We ran r2SCAN on O segregant at the Ti-terminated Ir(111)/TiN(111) coincidence interface (energetically preferred interstitial site, solute coverage of one atom per 1.02 nm², surface unit cells matched 16:13, relative rotation 13.9°, 0.8% and 0.8% strain on TiN) (remark: not checked against measurements; an idealized interface, with no sites tried inside the TiN) and found that its dopant or impurity segregation energy, bulk Ir substitutional site as zero (negative if trapped) is -3.21 eV. We ran rev-vdW-DF2 on the band of the bend of OH bonded to Si (the lower in wavenumber of 2 such; one mode per cell) at the reacting site after the step O-H* + SiMe3(NMe2) → O-SiMe2(NMe2)* + CH4 on amorphous SiO₂ surface model (OH coverage = 4.1 nm⁻²) (lateral cell size 1.5 nm²) (remark: such values missed their lab check in r2SCAN+rVV10; one small patch, and a learned potential made the glass; the product may have lower forms) and found that its harmonic wavenumber is 1055 1/cm. We ran r2SCAN on an excess carbon atom in a-Ta₂N (in one cell, at the highest saddle of the easiest endless path, with nearby atoms Ta 2.00, Ta 2.03, Ta 2.18, Ta 2.42 Å away) (remark: a learned potential made the glass) and found that its imaginary vibrational frequency of C in the fixed host (lowest of three modes) is 77 cm⁻¹, its middle of the three C normal-mode frequencies in a rigid host is 433 1/cm and its frequency of the highest of three localized C vibrations with the host held fixed is 849 1/cm. When [Co(C₃H₆NO₂)(H₂O)₄]⁺ dissolved in water (octahedral, quartet, ligand bound by 1 amine N and 1 carboxyl O; ligand, in any protonation state: β-alaninate) is calculated with ωB97M-V/SMD//B3LYP-D4 with no outer waters, the IAO partial charge of Co is 1.40 e, the intrinsic atomic orbital charge on the β-alaninate ligand is -0.73 e, the ⟨q_IAO⟩ of the H₂O ligands is 0.08 e, the maximum hydrogen IAO charge is 0.433 e and the Co spin population is 2.78.